Simulation summary

Formula, System, Theory, Remark, Result
"an As dangling bond (backed by one As, one Ga and one In) near the interface of Al2O3 on As-terminated In0.5Ga0.5As(001)", "1.4 Å into the In0.5Ga0.5As from interface 2, the lower As-terminated (001) face of In0.5Ga0.5As against Al2O3, total charge 0, reaction: As-H → H in one of that atom's back bonds", HISS + transition-state theory with a kT/h prefactor, one path at one site in one model; the bonds that change differ from those named; the reactants have a lower arrangement; not checked against measurements, log10(k_f/s⁻¹) with zero-point energy correction at 125 °C 3.3; log10(k_f/s⁻¹) with zero-point energy correction at 400 °C 7.5
Si DB backed by three C atoms near the 4H-SiC(1-100)/SiO2 interface, "0.2 Å into the 4H-SiC from interface 1, total charge 0, reaction: Si• + H2O → Si-OH + H", r2SCAN + transition-state theory with a kT/h prefactor, one path at one site in one model; not checked against measurements, log10(k_f/s⁻¹) with zero-point energy correction at 125 °C 2.3; log10(k_f/s⁻¹) with zero-point energy correction at 400 °C 6.9
near-interface Ga dangling bond with three N back-bonds at Si3N4 on both polar faces of Al0.25Ga0.75N, "0.6 Å into the Al0.25Ga0.75N from interface 1, the metal face, (0001), of Al0.25Ga0.75N against Si3N4, total charge 0, reaction: Ga-H → bare Ga + H on a nearby anion", r2SCAN + transition-state theory with a kT/h prefactor, one path at one site in one model; a route with other bond changes is lower; not checked against measurements, log10(k_f/s⁻¹) with zero-point energy correction at 125 °C -18.9; log10(k_f/s⁻¹) with zero-point energy correction at 400 °C -5.7
V_O near the a-HfO2/1L-MoS2 interface, "2.1 Å into the amorphous HfO2 from interface 1, total charge +2, reaction: H in the O vacancy + H on a nearby anion → the vacancy + H2", r2SCAN+rVV10 + transition-state theory with a kT/h prefactor, one path at one site in one model; not checked against measurements, "log10(k_f/s⁻¹) with zero-point energy correction at 125 °C 6.8; log10(k_f/s⁻¹) with zero-point energy correction at 400 °C 9.5; log10(k_reverse [s⁻¹]) at 125 °C, incl. ZPE 11.0; log10(k_reverse [s⁻¹]) at 400 °C, incl. ZPE 12.0"
regular Al-O bond near the a-Al2O3/a-SiO2 interface, "0.1 Å into the amorphous Al2O3 from interface 2, total charge 0, reaction: Al-O + H2 → Al-H + H-O", HISS + transition-state theory with a kT/h prefactor, "one path at one site in one model; the bonds that change differ from those named; more than one step, with one saddle converged; not checked against measurements", "log10(k_f/s⁻¹) with zero-point energy correction at 125 °C -14.4; log10(k_f/s⁻¹) with zero-point energy correction at 400 °C -3.0; log10(k_reverse [s⁻¹]) at 125 °C, incl. ZPE -1.8; log10(k_reverse [s⁻¹]) at 400 °C, incl. ZPE 4.4"
regular Si-N bond near the interface of Si4O5N2 on Si(001), "0.9 Å into the Si from interface 1, total charge 0, reaction: Si-N + H2O → Si-OH + H-N", r2SCAN + transition-state theory with a kT/h prefactor, one path at one site in one model; an end point may not be fully relaxed; not checked against measurements, "log10(k_f/s⁻¹) with zero-point energy correction at 125 °C -34.0; log10(k_f/s⁻¹) with zero-point energy correction at 400 °C -14.6; log10(k_reverse [s⁻¹]) at 125 °C, incl. ZPE -15.0; log10(k_reverse [s⁻¹]) at 400 °C, incl. ZPE -3.4"
a regular Hf-O bond near the interface of orthorhombic Hf0.5Zr0.5O2(100) on amorphous Al2O3, "0.0 Å into the amorphous Al2O3 from interface 1, total charge 0, reaction: among the atoms of Hf-O + H2O, a step that breaks Al-O, Al-O, Al-O and O-H and forms Zr-O, Hf-O, Al-O, Al-O, Al-O and O-H", r2SCAN + transition-state theory with a kT/h prefactor, one path at one site in one model; a more direct path may be much lower; not checked against measurements, "log10(k_f/s⁻¹) with zero-point energy correction at 125 °C -1.3; log10(k_f/s⁻¹) with zero-point energy correction at 400 °C 4.8; log10(k_reverse [s⁻¹]) at 125 °C, incl. ZPE -0.4; log10(k_reverse [s⁻¹]) at 400 °C, incl. ZPE 5.2"
Si₂Ge≡Ge• centre near the SiO2/relaxed Si0.5Ge0.5(001) interface, "0.5 Å into the Si0.5Ge0.5 from interface 2, total charge +1, reaction: Ge-H + H on an anion → bare Ge + H2", r2SCAN + transition-state theory with a kT/h prefactor, one path at one site in one model; the same calculation in HSE06 missed its lab check, "log10(k_f/s⁻¹) with zero-point energy correction at 125 °C 9.9; log10(k_f/s⁻¹) with zero-point energy correction at 400 °C 11.4; log10(k_reverse [s⁻¹]) at 125 °C, incl. ZPE 8.6; log10(k_reverse [s⁻¹]) at 400 °C, incl. ZPE 10.6"